Computed values

## Ge dangling bond (backed by three O) with added OH near the interface of GeO2 on Ge(001), 3.6 Å from interface 2 on the amorphous GeO2 side
DFT-HSE06 results
remark: one site in one model; the site was built around H, so may be tight; a lower structure may be missing; not checked against measurements
binding energy (positive if bound) relative to a free OH radical (Fermi level at the VBM of Ge): 4.26 eV
binding energy (positive if bound) relative to a free OH radical (Fermi level at the CBM of Ge): 4.24 eV

## Si0.75Ge0.25(001)/SiO2 interface with Si0.75Ge0.25 pseudomorphically strained to Si, Si dangling bond (backed by two Si and one Ge, a centre of the Pb family) with added OH near the interface, z = 0.9 Å into Si0.75Ge0.25, with z = 0 at interface 1
DFT-r2SCAN results
remark: one site in one model; the site was built around H, so may be tight; a lower structure may be missing; includes a wider rearrangement of the stack; not checked against measurements
binding energy (positive if bound) relative to a free OH radical (charge 0 before and after): 5.00 eV
binding energy (positive if bound) relative to a free OH radical (Fermi level at the VBM of Si0.75Ge0.25): 5.00 eV
binding energy (positive if bound) relative to a free OH radical (Fermi level at mid-gap of Si0.75Ge0.25): 5.00 eV
binding energy (positive if bound) relative to a free OH radical (Fermi level at the CBM of Si0.75Ge0.25): 4.77 eV

## OH-containing Si_3≡Si dangling-bond site near the Si2N2O/Si(001) interface, 1.0 Å from interface 2 on the Si side
HISS results
remark: one site in one model; the site was built around H, so may be tight; a lower structure may be missing; its depth differs with its charge; not checked against measurements
binding energy (positive if bound) relative to a free OH radical (charge 0 before and after): 4.33 eV
binding energy (positive if bound) relative to a free OH radical (Fermi level at the VBM of Si): 4.25 eV
binding energy (positive if bound) relative to a free OH radical (Fermi level at mid-gap of Si): 4.33 eV
binding energy (positive if bound) relative to a free OH radical (Fermi level at the CBM of Si): 4.19 eV

## a Si dangling bond (backed by three C) with added OH near the interface of Al2O3 on 4H-SiC(0001), 0.9 Å into the 4H-SiC from interface 1, the Si face, (0001), of 4H-SiC against Al2O3
DFT-r2SCAN results
remark: one site in one model; the site was built around H, so may be tight; a lower structure may be missing; its depth differs with its charge; not checked against measurements
binding energy (positive if bound) relative to a free OH radical (charge 0 before and after): 5.90 eV
binding energy (positive if bound) relative to a free OH radical (Fermi level at the VBM of 4H-SiC): 4.77 eV
binding energy (positive if bound) relative to a free OH radical (Fermi level at mid-gap of 4H-SiC): 5.90 eV
binding energy (positive if bound) relative to a free OH radical (Fermi level at the CBM of 4H-SiC): 5.43 eV

## Al dangling bond (backed by three N) with added OH near the interface of Si3N4 on the polar faces of Al0.25Ga0.75N, in Al0.25Ga0.75N, 0.7 Å from the metal-polar Al0.25Ga0.75N(0001)/Si3N4 interface (no. 1)
HISS results
remark: one site in one model; the site was built around H, so may be tight; a lower structure may be missing; its depth differs with its charge; not checked against measurements
binding energy (positive if bound) relative to a free OH radical (charge 0 before and after): 5.59 eV
binding energy (positive if bound) relative to a free OH radical (Fermi level at the VBM of Al0.25Ga0.75N): 1.89 eV
binding energy (positive if bound) relative to a free OH radical (Fermi level at mid-gap of Al0.25Ga0.75N): 4.20 eV
binding energy (positive if bound) relative to a free OH radical (Fermi level at the CBM of Al0.25Ga0.75N): 5.59 eV

## As dangling bond (backed by two Ga and one In) with added OH near the interface of Al2O3 on In0.5Ga0.5As(110), depth 0.6 Å in In0.5Ga0.5As from interface 1, upper In0.5Ga0.5As(110)/Al2O3 interface
HISS results
remark: one site in one model; the defect moves or rebonds away from this site; the site was built around H, so may be tight; a lower structure may be missing; the passivant doesn't stay bonded at the defect; its depth differs with its charge; not checked against measurements
binding energy (positive if bound) relative to a free OH radical (charge -1 before and after): 3.31 eV
binding energy (positive if bound) relative to a free OH radical (Fermi level at the VBM of In0.5Ga0.5As): 3.20 eV
binding energy (positive if bound) relative to a free OH radical (Fermi level at mid-gap of In0.5Ga0.5As): 3.50 eV
binding energy (positive if bound) relative to a free OH radical (Fermi level at the CBM of In0.5Ga0.5As): 3.92 eV